Simulation summary

VTi2Si2C5 (P3m1), +1.5% isotropic strain within the (11-20) plane; GGA-PBEsol; a 3.207 Å; c-axis lattice parameter 13.34 Å; ρ 3.723 g/cm^3; mean NN distance 1.935 Å; min. V–1NN distance 1.947 Å; first-shell V bond distance (max.) 1.969 Å
Zr2Mn3In (R-3m), at 5 GPa; PET-OMat-S (machine-learned potential); cell volume per atom 16 A^3/atom
TaZn7 (Fm-3m), -1.5% [111] uniaxial strain; r²SCAN; cell volume per atom 15 A^3/atom
NaCuCdS2 (P3m1), at 6 GPa; LDA (remark: doubtful: the gap is so narrow that the bands may be inverted); electron band mass 0.11 m₀
CdHgZn3Se5 (Imm2); HSE03; calculated minimum direct band gap 1.278 eV
Ti2MoIr2CoAl2 (P-4m2); r²SCAN (remark: doubtful); density of states within about 0.2 eV of the Fermi energy 0.535 states/eV per atom; spin polarization near EF -39.59 %; Voigt–Reuss–Hill shear modulus 95.22 GPa; E_Hill 247.4 GPa; elastic tensor component C11 347.0 GPa; elastic tensor component C12 109.7 GPa
Y2Ge2Te7 (C2/m); GGA-PBEsol; enthalpy of formation -0.4 eV/atom
LaCuPb (P63mc), +1.5% biaxial strain in the (10-10) plane; GGA-PBEsol; cell volume per atom 25 A^3/atom